First-principles data

Task: estimate the vdW-DF-C09 result for Pt₆Cu₃NiAl₆ in No. 107 (remark: doubtful: it includes the strain energy of another functional's geometry).
Answer: Pt₃Cu₂Al₃–Pt₃Ni₂Al₃ mixing energy (P4mm endmembers as reference) -14.79 meV per atom